Simulation summary

Crystal & Space group & System & Functional & Result \\
\hline
(110) monoclinic InAgSeS surface & Cc, no. 9 & S-terminated, with In, S and In beneath and, on the other side, Ag-terminated, with Se beneath & r²SCAN+rVV10 & mean surface energy γ 0.52 J m⁻²; average tensile surface stress (τ$_{11}$ + τ$_{22}$)/2 0.0 N/m \\
Cd3BeS4 & I-42m & (110) surface, ending in S over 2 Cd and, on the other side, ending in CdBeS2 over S & r²SCAN & mean surface energy γ 0.50 J m⁻²; E$_{SS}$ − E$_{V}$ (filled surface states) 0.14 eV; average tensile surface stress (τ$_{11}$ + τ$_{22}$)/2 0.2 N/m \\
(001) tetragonal Co$_{4}$TbB$_{4}$ surface & P4$_{2}$/nmc, no. 137 & terminated by 2 Co, with 2 B beneath and, on the other side, Tb-terminated, with 2 Co beneath & r²SCAN & mean surface energy γ 2.25 J m⁻²; average tensile surface stress (τ$_{11}$ + τ$_{22}$)/2 2.5 N/m \\
(0001) hexagonal InNbTaC surface & P$\bar{6}$m2, no. 187 & In-terminated, with Ta beneath and, on the other side, Ta-terminated, with C beneath & r²SCAN & mean surface energy γ 1.89 J m⁻²; average tensile surface stress (τ$_{11}$ + τ$_{22}$)/2 2.0 N/m \\
LaMg2AuGa & I4mm & (001) surface, ending in half a plane of Au over La and, on the other side, ending in half a plane of Au over 2 Mg & r²SCAN & mean surface energy γ 1.10 J m⁻²; average tensile surface stress (τ$_{11}$ + τ$_{22}$)/2 0.4 N/m \\
(011) orthorhombic CoFeCrGe surface & Imm2, no. 44 & terminated by half a plane of Fe, with Ge beneath and, on the other side, terminated by half a plane of Fe, with Cr beneath & r²SCAN & mean surface energy γ 2.13 J m⁻²; average tensile surface stress (τ$_{11}$ + τ$_{22}$)/2 1.7 N/m \\
(20$\bar{1}$) monoclinic Zn$_{3}$Cu$_{2}$Sc$_{2}$ surface & C2/m, no. 12 & terminated by half a plane of Sc, with Sc beneath and, on the other side, terminated by half a plane of Sc, with Zn beneath & r²SCAN & mean surface energy γ 1.53 J m⁻²; average tensile surface stress (τ$_{11}$ + τ$_{22}$)/2 1.1 N/m \\
(10$\bar{1}$1) rhombohedral Al$_{3}$Gd surface & R$\bar{3}$m, no. 166 & Gd-terminated, with Al beneath and, on the other side, GdAl-terminated, with Gd beneath & r²SCAN & mean surface energy γ 1.28 J m⁻²; average tensile surface stress (τ$_{11}$ + τ$_{22}$)/2 0.9 N/m \\
Ba4SrSn5O15 & P4/mmm & (100) surface, ending in Ba4SrO5 over Sn5O10 and, on the other side, ending in Sn5O10 over Ba4SrO5 & r²SCAN & mean surface energy γ 1.21 J m⁻²; E$_{SS}$ − E$_{V}$ (filled surface states) 0.22 eV; energy separation of unfilled surface states below the conduction-band bottom 0.76 eV; average tensile surface stress (τ$_{11}$ + τ$_{22}$)/2 2.1 N/m \\
(100) cubic Ta$_{3}$Zr$_{3}$N surface & Fd$\bar{3}$m, no. 227 & terminated by 4 Zr, with Zr beneath and, on the other side, Zr-terminated, with 2 Ta beneath & r²SCAN & mean surface energy γ 2.37 J m⁻²; average tensile surface stress (τ$_{11}$ + τ$_{22}$)/2 0.9 N/m \\
ZrNi4Ag & F-43m & (100) surface, ending in 2 Ni over Zr and, on the other side, ending in Ag over 2 Ni & r²SCAN & mean surface energy γ 2.38 J m⁻²; average tensile surface stress (τ$_{11}$ + τ$_{22}$)/2 2.1 N/m \\
(001) monoclinic Al$_{3}$InAu$_{2}$Ca$_{2}$ surface & Cm, no. 8 & terminated by half a plane of Al, with CaAu beneath and, on the other side, terminated by half a plane of Al, with In beneath & r²SCAN & mean surface energy γ 1.11 J m⁻²; average tensile surface stress (τ$_{11}$ + τ$_{22}$)/2 0.9 N/m \\
ScPt2Si & Cmcm & (001) surface, ending in Pt over Pt and, on the other side, ending in ScSi over Pt & r²SCAN & mean surface energy γ 2.17 J m⁻²; average tensile surface stress (τ$_{11}$ + τ$_{22}$)/2 0.5 N/m \\
ScRhAs & P-62m & (11-21) surface, ending in 2 As over 2 Sc and, on the other side, ending in RhAs over Sc & r²SCAN & mean surface energy γ 1.19 J m⁻²; average tensile surface stress (τ$_{11}$ + τ$_{22}$)/2 1.4 N/m \\
ZrCu2Zn & Fm-3m & (100) surface, ending in 2 Cu over ZrZn and, on the other side, ending in ZrZn over 2 Cu & r²SCAN & mean surface energy γ 2.03 J m⁻²; average tensile surface stress (τ$_{11}$ + τ$_{22}$)/2 2.7 N/m \\
(10$\bar{1}$1) rhombohedral Eu$_{3}$As$_{2}$S$_{8}$ surface & R$\bar{3}$c, no. 167 & Eu-terminated, with S beneath and, on the other side, S-terminated, with As beneath & r²SCAN+rVV10 & mean surface energy γ 0.43 J m⁻²; average tensile surface stress (τ$_{11}$ + τ$_{22}$)/2 0.7 N/m \\
Sr2Rh5B4 & Fmmm & (001) surface, ending in 2 Rh over Sr and, on the other side, ending in Sr over 2 B & r²SCAN & mean surface energy γ 2.08 J m⁻²; average tensile surface stress (τ$_{11}$ + τ$_{22}$)/2 1.1 N/m \\
(101) tetragonal RuMnSrAs$_{2}$ surface & I$\bar{4}$m2, no. 119 & Mn-terminated, with As beneath and, on the other side, Sr-terminated, with Ru beneath & r²SCAN & mean surface energy γ 1.08 J m⁻²; average tensile surface stress (τ$_{11}$ + τ$_{22}$)/2 0.5 N/m \\
(010) orthorhombic Al$_{4}$GaP$_{5}$ surface & Imm2, no. 44 & GaP-terminated, with AlP beneath and, on the other side, AlP-terminated, with AlP, AlP and AlP beneath & r²SCAN & mean surface energy γ 0.96 J m⁻²; energy separation of unfilled surface states below the conduction-band bottom 0.47 eV; average tensile surface stress (τ$_{11}$ + τ$_{22}$)/2 0.6 N/m \\
(001) orthorhombic Ni$_{3}$Ge$_{2}$ surface & Pmma, no. 51 & NiGe-terminated, with 2 Ni beneath and, on the other side, Ge-terminated, with 2 Ni beneath & r²SCAN & mean surface energy γ 1.47 J m⁻²; average tensile surface stress (τ$_{11}$ + τ$_{22}$)/2 1.8 N/m \\
Fe6CoSi & P4/mmm & (101) surface, ending in half a plane of Fe over 2 Fe and 2 Fe and, on the other side, ending in half a plane of Fe over CoSi & r²SCAN & mean surface energy γ 2.58 J m⁻²; average tensile surface stress (τ$_{11}$ + τ$_{22}$)/2 1.6 N/m \\
(110) orthorhombic Al$_{2}$GaY$_{6}$ surface & Immm, no. 71 & terminated by 2 Ga, with Y beneath and, on the other side, Y-terminated, with 2 Y beneath & r²SCAN & mean surface energy γ 1.16 J m⁻²; average tensile surface stress (τ$_{11}$ + τ$_{22}$)/2 0.3 N/m \\
(011) monoclinic Sn$_{4}$CaSr$_{3}$O$_{12}$ surface & Pm, no. 6 & O-terminated, with O (out of 3 O) and Sr beneath and, on the other side, terminated by 2 O (out of 3 O), with Ca beneath & r²SCAN & mean surface energy γ 1.67 J m⁻²; average tensile surface stress (τ$_{11}$ + τ$_{22}$)/2 -0.4 N/m \\
(100) cubic ReBa$_{2}$NaO$_{6}$ surface & Fm$\bar{3}$m, no. 225 & NaReO$_{4}$-terminated, with O beneath and, on the other side, O-terminated, with 2 Ba beneath & r²SCAN & mean surface energy γ 0.96 J m⁻²; E$_{SS}$ − E$_{V}$ (filled surface states) 1.23 eV; average tensile surface stress (τ$_{11}$ + τ$_{22}$)/2 0.2 N/m \\
NdRhSi3 & I4mm & (101) surface, ending in half a plane of Nd over Si & r²SCAN & mean surface energy γ 1.39 J m⁻²; average tensile surface stress (τ$_{11}$ + τ$_{22}$)/2 1.7 N/m \\
(001) triclinic Zr$_{7}$S$_{12}$ surface & P$\bar{1}$, no. 2 & terminated by half a plane of Zr, with 6 S and 6 Zr beneath and, on the other side, terminated by half a plane of Zr, with 6 S beneath & r²SCAN & mean surface energy γ 0.41 J m⁻²; average tensile surface stress (τ$_{11}$ + τ$_{22}$)/2 -0.4 N/m \\
(211) cubic Mg$_{24}$Ho$_{5}$ surface & I$\bar{4}$3m, no. 217 & Mg-terminated, with 2 Mg beneath and, on the other side, Mg-terminated, with 2 Mg and 2 Mg beneath & r²SCAN & mean surface energy γ 0.93 J m⁻²; average tensile surface stress (τ$_{11}$ + τ$_{22}$)/2 0.7 N/m \\
(001) monoclinic Pt$_{7}$Nd$_{3}$Sb$_{4}$ surface & C2/m, no. 12 & terminated by half a plane of Pt, with Pt and NdPt beneath and, on the other side, terminated by half a plane of Pt, with Sb beneath & r²SCAN & mean surface energy γ 1.16 J m⁻²; average tensile surface stress (τ$_{11}$ + τ$_{22}$)/2 1.1 N/m \\
(001) orthorhombic Mg$_{5}$Se$_{4}$S surface & Immm, no. 71 & terminated by half a plane of MgSe, with MgSe beneath and, on the other side, terminated by half a plane of MgSe, with Se beneath & r²SCAN & mean surface energy γ 0.61 J m⁻²; average tensile surface stress (τ$_{11}$ + τ$_{22}$)/2 0.8 N/m \\
(21$\bar{3}$0) hexagonal In$_{4}$Pt$_{3}$Sr$_{2}$ surface & P$\bar{6}$2m, no. 189 & In-terminated, with In (out of PtIn$_{2}$), Pt, Pt (out of PtIn), In, SrIn (out of SrPtIn), SrPt (out of SrPtIn), In, Pt (out of Sr$_{2}$Pt) and Sr beneath and, on the other side, terminated by 2 Sr (out of Sr$_{2}$Pt), with Pt, In (out of SrPtIn), Pt (out of SrPtIn), In, Pt, In, In (out of PtIn), PtIn (out of PtIn$_{2}$), In, In, 2 In, Pt and Sr beneath & r²SCAN & mean surface energy γ 0.94 J m⁻²; average tensile surface stress (τ$_{11}$ + τ$_{22}$)/2 0.9 N/m \\
(10$\bar{1}$1) rhombohedral InBiTe$_{2}$ surface & R3m, no. 160 & terminated by half a plane of Bi, with Te beneath and, on the other side, terminated by half a plane of Bi, with In beneath & r²SCAN+rVV10 & mean surface energy γ 0.44 J m⁻²; average tensile surface stress (τ$_{11}$ + τ$_{22}$)/2 0.4 N/m \\
(10$\bar{1}$0) hexagonal AgCaP surface & P$\bar{6}$2m, no. 189 & AgCaP-terminated, with Ag beneath and, on the other side, Ag-terminated, with P beneath & r²SCAN & mean surface energy γ 1.10 J m⁻²; average tensile surface stress (τ$_{11}$ + τ$_{22}$)/2 0.1 N/m \\